At the r²SCAN level, HfZrO4 [I-4m2] shows a largest coupling of a longitudinal thickness vibration of 0.0 %, a largest longitudinal piezoelectric strain coefficient of 1.0 pC/N, a largest longitudinal piezoelectric stress coefficient of 0.05 C/m², a largest transverse coefficient e31,f of a clamped film of 0.09 C/m², a largest longitudinal piezoelectric voltage coefficient of 7.8 mV m/N and a largest harvesting figure e31,f²/ε of 0.1 GPa. At the GGA-PBEsol level, TaDyN₂ [P6₃/mmc, No. 194] shows a rise of pressure for each kelvin at fixed volume and 300 K by PBEsol of 4.13 MPa/K and an absolute value of the mean linear thermal expansion at 300 K by PBEsol of 5.2 10⁻⁶/K. According to r²SCAN+rVV10, Sb4Te2Se [R-3m] has a density of 6.27 g/cm³, an energy above competing phases of 8 meV/atom, a cohesive energy of 2.83 eV/atom and a states at Fermi level of 0.01 per eV per atom. According to GGA-PBE, FeAs₂P₂ [C222₁, No. 20] has a formation energy of -0.18 eV/atom.